Calculated properties

With HSE, we obtain for a Zn dopant on a Si site in β-silicon nitride (P6<sub>3</sub>/m, no. 176) (charge 0, spin 1, about Cs symmetry, nucleus: N with 3 Si at 1.73 to 1.76 Å, 2.84 Å from the atom with the most spin, mean of 2 alike) a smallest-magnitude principal value of the ¹⁴N hyperfine tensor of 0.39 MHz, an intermediate-magnitude principal value of the ¹⁴N hyperfine tensor of 0.44 MHz, a principal ¹⁴N hyperfine coupling constant of largest magnitude of 6.94 MHz and a core spin-polarisation contribution to the ¹⁴N Fermi contact term of -2.08 MHz.

With HSE, we obtain for an As dopant on an Al site in aluminum nitride (AlN) (charge +1, spin 1/2, about Cs symmetry, nucleus: N with 1 As at 1.92 Å and 3 Al at 1.93 to 1.95 Å, 3.19 Å from the atom with the most spin) (remark: this charge is never the stable one) a smallest-magnitude principal value of the ¹⁴N hyperfine tensor of 26.6 MHz, an intermediate-magnitude principal value of the ¹⁴N hyperfine tensor of 26.7 MHz, a principal ¹⁴N hyperfine coupling constant of largest magnitude of 39.3 MHz and a core spin-polarisation contribution to the ¹⁴N Fermi contact term of -3.28 MHz.

Calculations on O at an interstitial site in gallium(III) nitride (GaN) (charge -1, spin 1/2, about Cs symmetry, nucleus: N with 4 Ga at 1.83 to 2.27 Å and 1 O at 2.10 Å, with the most spin) with HSE (remark: this charge is never the stable one) yield a smallest-magnitude principal value of the ¹⁴N hyperfine tensor of -6.67 MHz, an intermediate-magnitude principal value of the ¹⁴N hyperfine tensor of -6.89 MHz, a principal ¹⁴N hyperfine coupling constant of largest magnitude of 89.8 MHz and a core spin-polarisation contribution to the ¹⁴N Fermi contact term of -33.2 MHz.